Simulation summary

crystal & space group & system & method & remark & result \\
\hline
TiSiC2 & P63mc & +1.6% biaxial strain in the (11-20) plane & PBE & - & harmonic mean of the directional hole effective masses 1.518 m₀; strain energy 6.950 meV atom⁻¹; ⟨σ$_{∥}$⟩ (tension positive) 5.886 GPa \\
lead zirconium titanium oxide Pb$_{3}$ZrTi$_{2}$O$_{9}$ & P4mm, No. 99 & -0.5% [001] uniaxial strain & LDA & - & harmonic mean of the directional hole effective masses 0.481 m₀ \\
strontium titanium tin oxide Sr$_{2}$TiSnO$_{6}$ & I4/m, No. 87 & (001) biaxial strain, ε = +0.5% & PBEsol & doubtful & harmonic mean of the directional hole effective masses 1.721 m₀ \\
matlockite (PbFCl) & - & external pressure of 4 GPa & PBE & - & harmonic mean of the directional hole effective masses 0.836 m₀ \\
scandium aluminum nitride ScAlN$_{2}$ & C2/m, No. 12 & (010) biaxial strain, ε = +1.6% & vdW-DF-cx & - & harmonic mean of the directional hole effective masses 0.421 m₀ \\
GeSb$_{2}$O$_{6}$ & P$\bar{3}$1m, No. 162 & - & PBEsol & - & harmonic mean of the directional hole effective masses 0.622 m₀; arithmetic mean of the Voigt and Reuss shear moduli 49.63 GPa; Young's modulus (Voigt–Reuss–Hill average) 129.7 GPa; elastic constant C$_{11}$ 250.3 GPa; elastic constant C$_{12}$ 127.6 GPa \\
rock salt SrTe & - & (001) biaxial strain, ε = +1.5% & PBEsol & - & harmonic mean of the directional hole effective masses 0.333 m₀; strain energy 4.363 meV atom⁻¹; ⟨σ$_{∥}$⟩ (tension positive) 1.279 GPa \\
bismuth tungsten oxide Bi$_{2}$WO$_{6}$ & Cmce, No. 64 & -1% [001] uniaxial strain & PBE & doubtful & harmonic mean of the directional hole effective masses 1.654 m₀ \\
ZrSn3S8 & R-3m & - & AM05 & - & harmonic mean of the directional hole effective masses 0.994 m₀ \\
indium gallium selenide InGa$_{7}$Se$_{8}$ & P3m1, No. 156 & - & PBE+D3(BJ) & - & harmonic mean of the directional hole effective masses 0.191 m₀ \\
AlB$_{2}$N$_{3}$ & R32, No. 155 & external pressure of 0.5 GPa & r2SCAN+rVV10 & - & harmonic mean of the directional hole effective masses 0.904 m₀ \\
α-BiF$_{3}$ & - & - & PBEsol & - & harmonic mean of the directional hole effective masses 1.687 m₀ \\